r2SCAN+SOC predicts that a neutral S vacancy (site 1 of 2) in La6As2SeS3 in C2/m (36-atom cell, from the pure elements) (remark: doubtful: it includes the strain energy of another functional's geometry) has a formation energy of 5.40 eV.
HSEsol predicts that a neutral Nb interstitial in Nb2F5 in Im-3m (42-atom cell) (remark: doubtful: the average over energy may be far from the value at the Fermi level itself, and can even change the other way) has a mean density of states in a window of roughly ±0.4 eV centred on EF of 0.087 states/eV per atom.
MACE-MPA-0 (machine-learned potential) predicts that Y₂NiIn in P4/mmm, tetragonal has an arithmetic mean of the Voigt and Reuss shear moduli of 30.66 GPa, a Young's modulus E in the Hill approximation of 79.29 GPa, an elastic stiffness constant C11 of 103.2 GPa, an elastic stiffness constant C12 of 38.46 GPa, an elastic stiffness constant C13 of 50.50 GPa and an elastic stiffness constant C33 of 90.26 GPa.
PBEsol gives the (101) surface of Zr2TiGa2 in P4/mbm (8.3 Å film) a workfunction of 3.72 eV.
HSE06 predicts that the (010) surface of In3GaNAs3 in Cm (10.1 Å film) has an E_vac − E_VBM of 5.34 eV.
HSEsol gives a (11-20)-oriented surface of LaFe in R-3m, rhombohedral (film 7.9 angstroms in thickness) a calculated band gap of 0.00 eV.
HSE06 predicts that a (010)-oriented surface of MgSnPAs in Cc, monoclinic (film 4.2 angstroms in thickness) has a calculated lowest direct band-gap energy E_dir of 2.156 eV.
HSE06 predicts that In incorporated on the Si sublattice (In_{Si}) in CdSiAs₂ in P-4m2, tetragonal (site fraction 1/8) has a mean density of states in a window of roughly ±0.4 eV centred on EF of 0.236 states/eV per atom.
r²SCAN gives Sb₂WO₆ in C2/m, monoclinic a mh* (harmonic average over directions) of 2.549 m₀.
HISS predicts that P incorporated on the Se sublattice (P_{Se}) in Zr₅Pb₃Se in P6₃/mcm, hexagonal (site fraction 1/4) has a mean density of states in a window of roughly ±0.4 eV centred on EF of 0.342 states/eV per atom.
r²SCAN gives a (001)-oriented surface of AgCu₄ in C2/m, monoclinic (film 8.2 angstroms in thickness) a workfunction of 4.35 eV.
HSE06 predicts that CrFeSb₄ in P2/m, monoclinic has a calculated band gap of 0.00 eV.
r²SCAN gives a neutral Ge-on-Sn antisite (next to 4 Ge) in Sn2Si5C2Ge5 in P1 (28-atom cell) a mean density of states in a window of roughly ±0.4 eV centred on EF of 0.093 states/eV per atom.
r²SCAN gives Nb₂VN₃ in R32, rhombohedral a lattice constant a of 5.009 Å and a c lattice constant of 8.408 Å.
rev-vdW-DF2 predicts that a (110)-oriented surface of YPdAuIn in F-43m, cubic (film 9.6 angstroms in thickness) has a mean density of states in a window of roughly ±0.2 eV centred on EF of 0.623 states/eV per atom.
PBEsol gives a (100)-oriented surface of ordered Cd₀.₂Zn₀.₈S₀.₆Te₀.₄ in Imm2, orthorhombic (film 8.1 angstroms in thickness) an EA of 3.83 eV.
LDA predicts that ordered ZrMoSi₀.₅Ge₀.₅ in P2₁/m, monoclinic has a mean density of states in a window of roughly ±0.4 eV centred on EF of 0.483 states/eV per atom.
Experiment gives ZrAu2 (I4/mmm) a = 3.53 Å (MoSi2 type). r²SCAN predicts that ZrAu2 in I4/mmm has a lattice constant a of 3.576 Å and a c lattice constant of 8.795 Å.
PBEsol gives ordered Cs₀.₅Rb₀.₅HBrCl in C2, monoclinic a volume per atom of 29.9 Å^3/atom.
PBEsol predicts that a neutral Sc monovacancy (V_{Sc}) in rhombohedral ScF₃ in R-3c, rhombohedral (supercell size: 32 atoms, chemical potential limit: F-rich) has a formation energy of 3.40 eV.
MACE-MPA-0 (machine-learned potential) predicts that Ru substituting for Al in chalcopyrite CuAlSe2 in I-42d (1 in 10) has a substitution energy of 3.24 eV.
PBEsol predicts that Fe₃Pt₆Mn₂Ni in C2/m, monoclinic (remark: not the ground state) has a ΔE_mix vs. P4/mmm FePt₂Ni and P4/mmm FePt₂Mn of 2.040 meV atom⁻¹, a Poisson's ratio from the Hill-averaged bulk and shear moduli of 0.302, a longitudinal wave velocity of the polycrystalline aggregate of 4.732 km s⁻¹, a S-wave velocity of the polycrystalline material of 2.519 km s⁻¹ and a Debye temperature (elastic) of 351.8 K.
HSE06 predicts that a (100)-oriented surface of CaPt₃P in I4mm, tetragonal (film 6.0 angstroms in thickness) has a workfunction of 4.12 eV.
PBEsol gives Rh4CoGa5 in P4/mmm an elastic stiffness constant C13 of 159.3 GPa, an elastic stiffness constant C33 of 308.1 GPa, an elastic stiffness constant C44 of 87.89 GPa, a maximum local spin moment of 0.447 Bohr magnetons, a Poisson's ratio from the Hill-averaged bulk and shear moduli of 0.328 and a longitudinal wave velocity of the polycrystalline aggregate of 5.505 km s⁻¹.